Q: What does r2SCAN give for Li2PuAsN (space group No. 140)?
A: The volume per atom is 16 Å³/atom.

Task: estimate the r²SCAN+U result for BaV3O8 (space group No. 2).
Answer: m_n* at 23° to the bc-plane normal 2.4 m_e, effective electron mass along a direction 5° from [010] 5.2 m_e and electron effective mass at 4° from the normal to the ab plane 17 m_e

Task: estimate the r²SCAN+rVV10 result for Fr2SnAs2S6 (space group P-3m1).
Answer: EFG tensor eigenvalue V_zz for Fr -2.73 ×10²¹ V/m², η_Q(Fr) 0.00, EFG tensor eigenvalue V_zz for Sn -1.52 ×10²¹ V/m², η_Q(Sn) 0.00, EFG tensor eigenvalue V_zz for As -20.7 ×10²¹ V/m² and η_Q(As) 0.00

Task: estimate the r²SCAN+rVV10 result for (NH3OH)2SiF6·2H2O (space group No. 15).
Answer: computed energy band gap 7.1 eV

Q: What does r2SCAN give for Ce2OsN3 (space group No. 71)?
A: The interband part of Im ε(ω) at a photon energy of 3 eV is 7.1 and the interband part of Im ε(ω) at a photon energy of 5 eV is 6.5.

Q: What does r2SCAN give for ordered Ta0.5Nb1.5S3 (space group No. 182)?
A: The basal-plane hole effective mass is 1.2 m_e and the hole effective mass along c is 0.77 m_e.

Task: estimate the r²SCAN+rVV10 result for Li(NH3)2NH2 (space group No. 20).
Answer: n(N 2p) per atom summed over filled states 4.4, centre of gravity of the occupied N 2p states with respect to the top of the valence band -4.50 eV, n(H 1s) per atom summed over filled states 0.5 and centre of gravity of the occupied H 1s states with respect to the top of the valence band -6.87 eV

Q: What does r²SCAN shifted to the HSE06 gap give for K2AsOF5 (space group I4mm)?
A: The n_o(589 nm) is 1.45 and the index of refraction for c-polarized light (589 nm) is 1.48.

Task: estimate the r2SCAN result for La4AgIn3 (space group No. 123).
Answer: wavelength of the reflectance dip 700 nm and reflectivity at the dip wavelength 57 %

Q: What does r2SCAN give for La3ThPa2N6 (space group C2/m)?
A: The reflectance at 450 nm is 16 %, the reflectance at 550 nm is 32 %, the reflectance at 633 nm is 38 % and the reflectance at 650 nm is 40 %.

Q: What does r2SCAN give for NbFeRu2 (space group No. 225)?
A: The Fe–Ru nearest-neighbor distance is 2.66 Å and the Nb–Ru nearest-neighbor distance is 2.66 Å.

Q: What does r²SCAN+rVV10 give for MgHg2Te3 (space group No. 9)?
A: The EFG tensor eigenvalue V_zz for Mg is -0.126 ×10²¹ V/m², the η_Q(Mg) is 0.60, the magnitude of the Mg quadrupole coupling constant is 0.607 MHz and the highest nuclear quadrupole resonance frequency of magnesium is 0.171 MHz.